DFT results

Q: What does r²SCANh give for Ba2CrRuO6 (space group P63mc)?
A: The Eg (r2SCANh) is 1.80 eV and the difference between the direct and fundamental band gaps (r2SCANh) is 0.05 eV.